Formula  Symmetry  System  Theory  Remark  Result
molybdenum oxytrichloride  P2₁/c  -  rev-vdW-DF2  has imaginary modes; open d shells are described poorly without a U  volume 23 Å³ per atom
gallium nitride  -  point defect Pb_Ga, total spin moment of 0 μB in the +1 charge state and 1 μB in the 0 charge state  HISS  such barriers missed their lab check, and real ones can be far lower  Marcus capture barrier (electron capture at charge +1) 0.00 eV; classical capture barrier from the configuration-coordinate curves (hole capture at charge 0) 1.86 eV; Marcus capture barrier (hole capture at charge 0) 1.81 eV
one Co atom on substrate-free graphene with a hexagonal six-atom vacancy whose 6 undercoordinated edge atoms are exchanged for O  -  -  r2SCAN+rVV10  this method missed its lab check  binding energy (at its deepest site, against the free atom, positive if bound) 1.25 eV; energy relative to the free atom (at the transition state for passing through) -0.06 eV; energy relative to bulk Co (at its deepest site) 3.65 eV; energy relative to bulk Co (at the transition state for passing through) 4.84 eV; energy relative to an adatom on the pristine sheet (at its deepest site) -0.43 eV; energy relative to an adatom on the pristine sheet (at the transition state for passing through) 0.77 eV
a-Ga₂O₃  -  one He atom  rev-vdW-DF2 on r2SCAN+rVV10 geometries  not checked against measurements; a learned potential made the glass  solution energy at the lowest site (from the free gas, negative if bound, median over 5 cells) 0.16 eV
silicon  -  nearest-neighbor Va_Si–Hᵢ pair, charge 0, spin 1/2, about Cs symmetry, nucleus: Si with 3 Si at 2.35 to 2.49 Å, 3.72 Å from the atom with the most spin, mean of 2 alike  PBEsol on HSE06 geometries  -  net spin on the atom (in its Voronoi cell) 0.027 electrons
wurtzite GaN doped with 16.7% In on the cation sites  -  (0001) epitaxial film, +1% biaxial strain, alloy modeled by one Ga₄₀In₈N₄₈ SQS  r2SCAN+rVV10  not checked against measurements  lattice constant a 3.269 Å; lattice constant c 5.231 Å
non-crystalline InGaZnO₄ formed by cooling at 270 kelvin per picosecond  -  Zn atom (bonded to 4 O at 1.88 to 2.19 Å), non-defective cell, melt-quench realization 3  LAK on r2SCAN geometries  such values missed their lab check; a learned potential made the glass  quadrupole coupling C_Q of ⁶⁷Zn -23.4 MHz
gas-phase dissociative ionization e⁻ + V(O)Me2 → V(O)Me⁺ + CH3 + 2 e⁻  -  -  PBE0-D3(BJ)//ωB97X-D3(BJ)  not checked against measurements  thermochemical threshold energy at 0 K 10.22 eV
one Mo atom on free-standing monolayer h-BN with a single B vacancy, at 6% biaxial tension  -  -  RPBE on r2SCAN+rVV10 geometries  not checked against measurements; leaving the opening costs more  barrier to pass through the sheet from where it lands 0.60 eV
amorphous SiO₂ with 4.1 OH per 100 Å² of surface  -  reaction Mo(CO)6 → Mo(CO)5* + CO at a full inhibitor layer of butyltrihydroxysilane (bound by Si(nBu)(OH)3 + H* → SiC4H11O2* + H2O; 2.8 per nm²), less one molecule per cell,, surface cell area 1.45 nm²  rev-vdW-DF2//r2SCAN+rVV10  not checked against measurements; one patch of a glass that a learned potential made; the separated products may be too high; the slab has a lower form  reaction energy (from the separated reactants to the separated products) 0.66 eV
gaseous CH3C(CH2)OH  -  10 Pa in 100 Pa of N2  unimolecular rate theory on ωB97M(2)//PBE0-D3(BJ)  the same calculation in ωB97M-V missed its lab check on main-group rates; faster routes may be missing  log10 of an upper bound on the total one-step unimolecular decomposition rate in s⁻¹ (100 °C) -32.2; log10 of an upper bound on the total one-step unimolecular decomposition rate in s⁻¹ (200 °C) -21.9; log10 of an upper bound on the total one-step unimolecular decomposition rate in s⁻¹ (300 °C) -15.1; log10 of an upper bound on the total one-step unimolecular decomposition rate in s⁻¹ (400 °C) -10.3; temperature at which an upper bound on the total one-step unimolecular decomposition rate reaches 0.01 s⁻¹ 695 °C
isolated neutral Ba–Ta atom pair  -  energy: CM frame, scattering: classical, potential: repulsive part, state: lowest found  scalar-relativistic MP2  not checked against measurements; less sure, as one determinant describes the pair poorly  momentum-transfer cross section (at 100 eV) 5.81 Å²; momentum-transfer cross section (at 300 eV) 3.77 Å²; momentum-transfer cross section (at 1000 eV) 2.16 Å²
Ti(NMe2)4 adsorbed on bare Ti(0001)  -  coverage 0.84 per nm², intact  rev-vdW-DF2  the program warned about an electronic state; at best metastable, as a reacted form is lower in r2SCAN+rVV10  shortest bond from adsorbate N to surface Ti 2.15 Å
Nb₄NiSi  P4/mcc  r2SCAN-optimized geometry  LAK + Boltzmann transport with a constant mean free path  not checked against measurements  transverse orbital magnetoresistance Δρ/ρ (averaged over three axes, with field times mean free path at 100 T nm) 3.8 %; transverse orbital magnetoresistance Δρ/ρ (averaged over three axes, with field times mean free path at 1000 T nm) 75 %; longitudinal orbital magnetoresistance Δρ/ρ (averaged over three axes, with field times mean free path at 100 T nm) 1.7 %; longitudinal orbital magnetoresistance Δρ/ρ (averaged over three axes, with field times mean free path at 1000 T nm) 23 %
amorphous InGaZnO_x (In/Ga/Zn molar ratio 1/3/6)  -  Zn atom (bonded to 4 O; 3.88 Å from the defect) at an O vacancy (charge 0; the missing O was bonded to 1 In, 2 Ga and 1 Zn; nearest metals Ga at 1.6 Å, Ga at 1.7 Å, Zn at 1.8 Å, In at 2.8 Å and Ga at 3.2 Å)  HSE06 on r2SCAN geometries  such values missed their lab check; a learned potential made the glass  quadrupole coupling C_Q of ⁶⁷Zn 23.8 MHz
isolated neutral N–Au atom pair  -  lowest electronic state found, relative to the separated-atom limit  scalar-relativistic PBE0  not checked against measurements  interaction energy (1.8 Å apart) -1.842 eV
amorphous In-Ga-Zn oxide (In:Ga:Zn = 4:1:1)  -  O atom (bonded to 1 In and 2 Zn; to 2 In and 1 Zn without the defect; 2.90 Å from the defect) at an O vacancy holding two H (charge 0; as two H on metals; the missing O was bonded to 3 In and 1 Zn; nearest metals In at 2.1 Å, In at 2.1 Å, In at 2.1 Å, In at 3.3 Å and In at 3.8 Å)  r²SCAN  such values missed their lab check; a learned potential made the glass; includes a lasting rearrangement of the glass  quadrupole coupling C_Q of ¹⁷O 2.50 MHz; field-gradient asymmetry η 0.30
hafnium oxide  Pca2₁  nearest-neighbor Va_O–Va_O pair, most favourable atomic arrangement for each defect charge  DD-r2SCAN  not checked against measurements  lowest principal value of the elastic dipole (positive if it expands the crystal) (charge -4, Fermi level at the valence band top) -5.3 eV; middle principal value of the elastic dipole (positive if it expands the crystal) (charge -4, Fermi level at the valence band top) 15.9 eV; highest principal value of the elastic dipole (positive if it expands the crystal) (charge -4, Fermi level at the valence band top) 17.0 eV
the reaction BH2Cl* → BH2* + Cl* on Cu(111)  -  -  optB88-vdW//rev-vdW-DF2  the same calculation in rev-vdW-DF2 missed its lab check  activation barrier from the adsorbed reactant 0.29 eV; energy of the transition state relative to the gas-phase reactant -0.62 eV
amorphous In₂O₃  -  O atom (neighbours In at 2.15 Å (which has 6 O), In at 2.18 Å (5 O), In at 2.23 Å (4 O), In at 2.43 Å (5 O); 2.9 Å from the defect) at an O vacancy (charge +1; the missing O was bonded to 3 In; nearest metals In at 1.9 Å, In at 2.0 Å, In at 2.9 Å, In at 3.6 Å and In at 3.7 Å)  HSE06 on r2SCAN geometries  a learned potential made the glass; it may ionize in a larger cell; this form is never the stable one in HSE06  net s spin on the atom (in its PAW sphere) 0.006 electrons; net p spin on the atom (in its PAW sphere) 0.043 electrons
wurtzite CoO(0001) with 5.7 bridging OH per nm² (a model of native cobalt oxide)  -  reaction [C6H6N]* + Hf(NMe2)4 → NMe2* + [C6H6N]Hf(NMe2)3 (Hf(NMe2)4 = tetrakis(dimethylamido)hafnium) at a full inhibitor layer of aniline (bound by aniline + OH* → C6H6N* + H2O; 3.6 per nm²), less one molecule per cell,, surface cell area 1.40 nm²  rev-vdW-DF2//r2SCAN+rVV10  not checked against measurements; this method nearly closes the oxide's gap  reaction energy (from the separated reactants to the separated products) 0.23 eV
gaseous AsFBr2  -  name: dibromofluoroarsine  CCSD(T)//ωB97X-D3(BJ)  not checked against measurements  adiabatic ionization energy 10.29 eV; vertical electron affinity 0.26 eV; adiabatic electron affinity 1.81 eV; anion vertical detachment energy 3.79 eV
amorphous InGaZnO_x (In/Ga/Zn molar ratio 1/4/1)  -  O atom (bonded to 1 In and 2 Ga; 2.99 Å from the defect) at interstitial H (charge -1; as H on metal; nearest metals Ga at 1.6 Å, Ga at 2.9 Å, Ga at 3.1 Å, In at 3.2 Å and In at 3.2 Å)  HSE06 on r2SCAN geometries  such values missed their lab check; a learned potential made the glass; usually not the lowest form at this charge; includes a lasting rearrangement of the glass  quadrupole coupling C_Q of ¹⁷O 6.91 MHz
regular Ge-O bond near the interface of GeO2 on Ge(001)  -  1.4 Å into the amorphous GeO2 from interface 1, total charge 0, reaction: Ge-O + HF → Ge-F + H-O  RPBE + transition-state theory with a kT/h prefactor  one path at one site in one model; may include a change elsewhere in the stack; the bonds that change differ from those named; more than one step, with one saddle converged; the reactants have a lower arrangement; not checked against measurements  log10 of the zero-point-corrected forward rate per second (at 125 °C) 5.8; log10 of the zero-point-corrected forward rate per second (at 400 °C) 8.9